Calculated properties

1. SiH2(NEt2)2 adsorbed on bare Mo(110), undissociated, 0.65 molecules/nm²: r2SCAN+rVV10 (remark: at best metastable, as a reacted form is lower in r2SCAN+rVV10) shortest bond from adsorbate Si to surface Mo 2.49 Å, shortest bond from adsorbate N to surface Mo 2.57 Å, shortest bond from adsorbate H to surface Mo 1.82 Å, largest change in Si-H bond length on adsorption 0.188 Å, largest change in Si-N bond length on adsorption 0.102 Å, largest change in C-N bond length on adsorption 0.031 Å